First-principles data

[DFT (PBEsol)] orthorhombic TiMoN [Imma] (remark: doubtful: the average over energy may be far from the value at the Fermi level itself, and can even change the other way): electronic DOS in a window of about ±0.4 eV centered on the Fermi energy = 0.577 states/eV per atom